HfZnN2 (I41/amd, #141) | DFT-PBEsol | B0 195 GPa
YLaP2 (P4/mmm, #123) | DFT-HSE06 | B0 82 GPa
Nb2TaGe6 (C222, #21) | PET-OMat-S (machine-learned potential) | B0 146 GPa
Sr4ZnO5 (I4/mmm) | DFT-PBEsol | B0 91 GPa
ordered Sn0.1Ge0.3Si0.6 (I-4m2, #119) | DFT (LDA) | B0 83 GPa
Pb6S3Se2Te (C2/m) | PET-MAD-S 1.6 (machine-learned potential) | B0 38 GPa
IrCo3Ti4La2 (Amm2, #38) | DFT-PBEsol | B0 122 GPa
AgCuLa4Mg6 (Fmm2, #42) | DFT-HSE06 | B0 36 GPa